DFT results

formula; space group; system; functional; result
AuTlS2; C2/m; -; r2SCAN meta-GGA; "density 6.97 g/cm³; energy above competing phases 50 meV/atom; cohesive energy 3.07 eV/atom; states at Fermi level 0.08 per eV per atom"
Al2WO6; P42/mnm; -; DFT (PBE); "density 6.22 g/cm³; energy above competing phases 51 meV/atom; cohesive energy 6.36 eV/atom"
L21 InAg2Sc; -; -; r2SCAN meta-GGA; "density 8.15 g/cm³; energy above competing phases -45 meV/atom; cohesive energy 3.38 eV/atom; states at Fermi level 0.38 per eV per atom"
Ni6Re3Ta7B2; Amm2; -; DFT (PBE); "density 14.88 g/cm³; energy above competing phases 29 meV/atom; cohesive energy 7.20 eV/atom; states at Fermi level 0.39 per eV per atom"
LaCaI4; Imma; spin polarisation off; r2SCAN+rVV10; "density 4.69 g/cm³; cohesive energy 3.72 eV/atom; states at Fermi level 0.412 per eV per atom"
LuRb2Cl5; C2/m; -; DFT (PBE); "density 3.34 g/cm³; energy above competing phases 7 meV/atom; cohesive energy 3.79 eV/atom"
AuTlI4; C2/c; -; r2SCAN+rVV10; "density 6.60 g/cm³; energy above competing phases 18 meV/atom; cohesive energy 2.27 eV/atom"
MoFeCo4Ga2; I41/amd; -; r2SCAN meta-GGA; "density 9.11 g/cm³; energy above competing phases 21 meV/atom; cohesive energy 4.53 eV/atom; states at Fermi level 0.30 per eV per atom"